First-principles data

Q: What does hybrid DFT (HSE06) give for Ca2La2O2S3 in C2/m, no. 12?
A: The calculated direct gap Eg,dir is 3.365 eV.

Task: estimate the TASK result for bismuth tungsten oxide (Bi2WO6) in Aea2, no. 41 (at 4 GPa).
Answer: calculated direct gap Eg,dir 2.575 eV

Q: What does HLE17 give for Ge4SSeTe2 in Pm?
A: The calculated direct gap Eg,dir is 1.337 eV.

Task: estimate the hybrid DFT (HSE06) result for CsNO3 in Pmmn, no. 59 (+2% biaxial strain in the (100) plane).
Answer: calculated direct gap Eg,dir 5.210 eV

Q: What does r²SCAN+rVV10 give for BeLiAgGeS4 in I-4?
A: The calculated direct gap Eg,dir is 1.672 eV.

Task: estimate the r²SCAN0 result for Ca2HgP2 in I4/mmm.
Answer: calculated direct gap Eg,dir 2.381 eV

Q: What does hybrid DFT (HSE06) give for Mg3Zn4S5Se2 in R3m, no. 160 (+3.6% shear strain between [0001] and [11-20])?
A: The calculated direct gap Eg,dir is 2.936 eV, the strain energy is 1.745 meV/atom and the shear stress σs is 0.703 GPa.

Q: What does r²SCANh give for Al3PAsSb in P3m1, no. 156?
A: The calculated direct gap Eg,dir is 1.618 eV.